DFT results

| formula | space group | system | method | a-axis lattice thermal conductivity [W/(m·K)] | phonon thermal conductivity along b [W/(m·K)] | phonon thermal conductivity parallel to c [W/(m·K)] |
|---|---|---|---|---|---|---|
| Rb3Sc3HfSe8 | R-3m | at 300 K | r²SCAN+rVV10 | 2.1 | 2.1 | 1.3 |